With HSE06, we obtain for rhombohedral Y3In3ZrTe8 (yttrium indium zirconium telluride) (R-3m) a calculated energy separation between the highest filled and lowest empty states of 0.027 eV. Calculations on a tetragonal intermetallic AgIn4(110) slab (I4/m) (19.5 Å film) with PBEsol (remark: doubtful: the cells may differ in a second way, such as a distortion that only some of them made, so their differences needn't come from the stated change) yield an E_vac − E_F of 3.98 eV. Calculations on a neutral vacant tin site in monoclinic CsSnF2Br (Cm) (35-atom cell, from the pure elements) with SevenNet-0 (machine-learned potential) yield an E_f of 1.01 eV. With PBEsol, we obtain for a neutral rhodium-on-gallium antisite defect in trigonal intermetallic RhPt2Ga2 (P-3m1) (45-atom cell) a DOS near E_F (about ±0.4 eV) of 0.404 states/eV per atom. With PBEsol, we obtain for a neutral vacant hafnium site in rhombohedral intermetallic Hf2IrAl3 (R-3m) (24-atom cell) a DOS near E_F (about ±0.4 eV) of 0.652 states/eV per atom. With rev-vdW-DF2, we obtain for the (010) surface of Au6AgIn3 (P21/m) (4.6 Å film) an E_vac − E_F of 4.74 eV. Calculations on V substituting for Ir in Nb3Ir (Pm-3n) (1 in 8) with HSE06 yield a DOS near E_F (about ±0.4 eV) of 0.500 states/eV per atom. Calculations on MgZrSb (P4/nmm) with SOGGA yield a DOS near E_F (about ±0.2 eV) of 0.278 states/eV per atom, a polycrystalline shear modulus in the Voigt-Reuss-Hill approximation of 39.67 GPa, a Young's modulus (Voigt–Reuss–Hill average) of 101.6 GPa, a C11 of 115.3 GPa, a C12 of 63.50 GPa and a C13 of 43.22 GPa. With r2SCAN, we obtain for a lead substitutional on molybdenum in hexagonal Zn2Mo3O8 (zinc molybdenum oxide) (P63mc) (1 in 6) (remark: doubtful: the cells may differ in a second way, such as a distortion that only some of them made, so their differences needn't come from the stated change) a ΔV/V (per-atom volumes) of 2.249 %. Calculations on monoclinic intermetallic Co7Pt3 (C2/m) with r2SCAN yield a magnetization M of 1.50 Bohr magnetons per atom. With r2SCAN, we obtain for an orthorhombic dititanium carbide(100) slab (Pnma) (9.9 Å film) a surface energy γ of 2.78 J m⁻². Calculations on a monoclinic HfH2Se2(110) slab (C2/m) (13.2 Å film) with HSE06 yield a VBM depth below vacuum of 6.83 eV. Calculations on monoclinic MgLaNi2Si2 (magnesium lanthanum nickel silicide) (C2/m) with LDA yield a DOS near E_F (about ±0.4 eV) of 0.590 states/eV per atom. With HSE06, we obtain for tetragonal intermetallic Sc2AgGa2 (P4/mbm) a DOS near E_F (about ±0.4 eV) of 0.481 states/eV per atom. With rev-vdW-DF2, we obtain for monoclinic ZrW2MoSe5S3 (Pm) a ΔH_f of -0.82 eV/atom. With PBEsol+DMFT, we obtain for an indium substitutional on iron in Heusler MnFe2Si (12.5% In) a largest paramagnetic-state d-shell local moment at long times of 2.884 μ_B and a maximum short-time (τ = 0) d-shell moment of 3.173 μ_B. With PET-OMat-S (machine-learned potential), we obtain for Mg substituting for Bi in tetradymite-type Bi2Te2Se (R-3m) (1 in 14) (remark: doubtful: it includes the strain energy of another functional's geometry) a substitution energy E_sub of -0.98 eV. With HSE06, we obtain for a neutral F vacancy in K2RuF6 (P-3m1) (27-atom cell) a net μ_spin per cell of 7 μ_B and a highest spin magnetic moment among all atomic sites of 1.958 μ_B. With mBEEF, we obtain for a chlorine substitutional on oxygen (next to 2 Ir and 1 Ru) in orthorhombic RuIrO4 (ruthenium iridium oxide) (Cmmm) (1 in 16) a DOS near E_F (about ±0.4 eV) of 0.483 states/eV per atom. Calculations on cubic intermetallic RuCo2Al (Fm-3m) with PBEsol yield a magnetization M of 1.01 Bohr magnetons per atom. With PBEsol, we obtain for the (100) surface of In2AlN3 (I-4m2) (5.1 Å film) a conduction band minimum below the vacuum level of 4.67 eV. Calculations on monoclinic Pb3SeSTe (C2/c) with r2SCAN yield a ΔH_mix relative to Pb3S2Te (Immm) and Pb3Se2Te (Immm) of 2.294 meV/atom. Calculations on the (11-20) surface of CoPt2Ni3 (P3m1) (6.6 Å film) with HSE06 yield a calculated bandgap energy of 0.00 eV. With WC, we obtain for a tantalum substitutional on tellurium in rhombohedral tellurium trioxide (R-3c) (25% Ta) a net μ_spin per cell of 0.954 μ_B and a highest spin magnetic moment among all atomic sites of 0.083 μ_B.